Calculated properties

[r²SCAN on HSE06 geometries] bixbyite indium(III) oxide [Ia-3], nitrogen-silicon pair (N_O–Si_In), charge +1, spin 1/2, on the In site with 6 O at a mean 2.19 Å, about C1 symmetry, nucleus: In with 5 O at 2.13 to 2.40 Å and 1 N at 2.14 Å, 2.14 Å from the atom with the most spin (remark: this charge is never the stable one): e²Qq/h of ¹¹⁵In = -161 MHz, site spin magnetisation (Voronoi-cell integration) = -0.005 electrons
[r²SCAN on HSE06 geometries] IGZO [P2/m], aluminum-oxygen pair (Al_Zn–Oᵢ), Ga and Zn ordered in rows, charge 0, spin 1/2, about C1 symmetry, nucleus: In with 6 O at 2.16 to 2.23 Å, 3.44 Å from the atom with the most spin (remark: this charge is never the stable one): e²Qq/h of ¹¹⁵In = 131 MHz, site spin magnetisation (Voronoi-cell integration) = 0.000 electrons